First-principles data

hcp zirconium (r2SCAN structure) was studied in DFT-r2SCAN, where its ρλ along the a axis at constant λ equals 16.4 ×10⁻¹⁶ Ω m², its product of bulk resistivity and electron mean free path for current along c, with constant mean free path equals 11.5 ×10⁻¹⁶ Ω m² and its ρ0λ from the directionally averaged conductivity in the constant-mean-free-path approximation equals 14.4 ×10⁻¹⁶ Ω m².
hcp metallic lead (r2SCAN structure) was studied in LAK, where its ρλ along the a axis at constant λ equals 9.10 ×10⁻¹⁶ Ω m², its product of bulk resistivity and electron mean free path for current along c, with constant mean free path equals 7.92 ×10⁻¹⁶ Ω m² and its ρ0λ from the directionally averaged conductivity in the constant-mean-free-path approximation equals 8.67 ×10⁻¹⁶ Ω m².
cubic La3Pt3Bi4 in I-43d, cubic (r2SCAN structure) was studied in DFT-r2SCAN (remark: without dispersion, so weakly bound layers or chains may lie too far apart), where its product of bulk resistivity and electron mean free path, ρ₀λ, for constant mean free path equals 39.0 ×10⁻¹⁶ Ω m².
rocksalt yttrium monoarsenide in Fm-3m, cubic (r2SCAN structure) was studied in r2SCAN with spin–orbit coupling, where its product of bulk resistivity and electron mean free path, ρ₀λ, for constant mean free path equals 104 ×10⁻¹⁶ Ω m².
orthorhombic Ti3Rh5 in Pbam, orthorhombic (r2SCAN structure, axes c < a < b) was studied in LAK, where its ρλ along the a axis at constant λ equals 23.5 ×10⁻¹⁶ Ω m², its ρλ along the b axis at constant λ equals 15.6 ×10⁻¹⁶ Ω m², its product of bulk resistivity and electron mean free path for current along c, with constant mean free path equals 18.5 ×10⁻¹⁶ Ω m² and its ρ0λ from the directionally averaged conductivity in the constant-mean-free-path approximation equals 18.6 ×10⁻¹⁶ Ω m².
Within DFT-PBEsol, Heusler LiRhGa2 (remark: not checked against measurements) is found to have a product of bulk resistivity and electron mean free path, ρ₀λ, for constant mean free path of 7.98 ×10⁻¹⁶ Ω m².
cubic BaPt2 in Fd-3m, cubic (r2SCAN structure) was studied in DFT-r2SCAN, where its product of bulk resistivity and electron mean free path, ρ₀λ, for constant mean free path equals 20.4 ×10⁻¹⁶ Ω m².
tetragonal Zr9Ni11 in I4/m, tetragonal (r2SCAN structure) was studied in r2SCAN with spin–orbit coupling, where its ρλ along the a axis at constant λ equals 25.6 ×10⁻¹⁶ Ω m², its product of bulk resistivity and electron mean free path for current along c, with constant mean free path equals 26.5 ×10⁻¹⁶ Ω m² and its ρ0λ from the directionally averaged conductivity in the constant-mean-free-path approximation equals 25.9 ×10⁻¹⁶ Ω m².
Within DFT-PBEsol, tetragonal La3Cu4P4O2 in I4/mmm, tetragonal (r2SCAN structure) is found to have a ρλ along the a axis at constant λ of 23.1 ×10⁻¹⁶ Ω m², a product of bulk resistivity and electron mean free path for current along c, with constant mean free path of 126 ×10⁻¹⁶ Ω m² and a ρ0λ from the directionally averaged conductivity in the constant-mean-free-path approximation of 31.8 ×10⁻¹⁶ Ω m².
Within r2SCAN with spin–orbit coupling, trigonal LaAl2Ge2 in P-3m1, trigonal (r2SCAN structure) is found to have a ρλ along the a axis at constant λ of 13.4 ×10⁻¹⁶ Ω m², a product of bulk resistivity and electron mean free path for current along c, with constant mean free path of 73.1 ×10⁻¹⁶ Ω m² and a ρ0λ from the directionally averaged conductivity in the constant-mean-free-path approximation of 18.4 ×10⁻¹⁶ Ω m².
hexagonal CaPd5 in P6/mmm, hexagonal (r2SCAN structure) was studied in r2SCAN with spin–orbit coupling, where its ρλ along the a axis at constant λ equals 12.6 ×10⁻¹⁶ Ω m², its product of bulk resistivity and electron mean free path for current along c, with constant mean free path equals 6.81 ×10⁻¹⁶ Ω m² and its ρ0λ from the directionally averaged conductivity in the constant-mean-free-path approximation equals 9.80 ×10⁻¹⁶ Ω m².
LuAgSn in P63mc (r2SCAN structure) was studied in DFT-PBEsol, where its ρλ along the a axis at constant λ equals 42.9 ×10⁻¹⁶ Ω m², its product of bulk resistivity and electron mean free path for current along c, with constant mean free path equals 97.9 ×10⁻¹⁶ Ω m² and its ρ0λ from the directionally averaged conductivity in the constant-mean-free-path approximation equals 52.8 ×10⁻¹⁶ Ω m².
Within r2SCAN with spin–orbit coupling, beta-palladium monohydride (r2SCAN structure) (remark: the lattice has imaginary phonons at 295 K in one or more functionals) is found to have a product of bulk resistivity and electron mean free path, ρ₀λ, for constant mean free path of 8.96 ×10⁻¹⁶ Ω m².
Within DFT-PBEsol, fluorite-type LuH2 in Fm-3m (r2SCAN structure) is found to have a product of bulk resistivity and electron mean free path, ρ₀λ, for constant mean free path of 13.9 ×10⁻¹⁶ Ω m².
tetragonal Ru2Al3 in I4/mmm, tetragonal (r2SCAN structure) was studied in LAK, where its ρλ along the a axis at constant λ equals 13.8 ×10⁻¹⁶ Ω m², its product of bulk resistivity and electron mean free path for current along c, with constant mean free path equals 31.9 ×10⁻¹⁶ Ω m² and its ρ0λ from the directionally averaged conductivity in the constant-mean-free-path approximation equals 17.1 ×10⁻¹⁶ Ω m².
Within r2SCAN with spin–orbit coupling, Co2Si-type dinickel germanide (r2SCAN structure, axes b < a < c) is found to have a ρλ along the a axis at constant λ of 11.4 ×10⁻¹⁶ Ω m², a ρλ along the b axis at constant λ of 12.0 ×10⁻¹⁶ Ω m², a product of bulk resistivity and electron mean free path for current along c, with constant mean free path of 13.7 ×10⁻¹⁶ Ω m² and a ρ0λ from the directionally averaged conductivity in the constant-mean-free-path approximation of 12.3 ×10⁻¹⁶ Ω m².